Computed values

[r2SCAN] Cs2Li2HfTe4 [C2/m] (remark: without LO-TO splitting): highest Γ-point phonon frequency = 359 cm⁻¹